| formula | symmetry | case | functional | result |
|---|---|---|---|---|
| AlB<sub>4</sub>Ti | P6/mmm | - | PBEsol | DOS within ~0.4 eV of E<sub>F</sub> 0.203 states/eV per atom |
| GePb<sub>5</sub>Sn<sub>4</sub> | R3m | - | LDA | cell volume per atom 36.2 Å³/atom |
| cubic double perovskite barium zinc tungstate | - | - | PBEsol | average electron effective mass 1.44 m₀ |
| Cu<sub>4</sub>MgTa | F-43m | -0.75% biaxial strain in the (001) plane | r2SCAN | cell volume per atom 13.5 Å³/atom |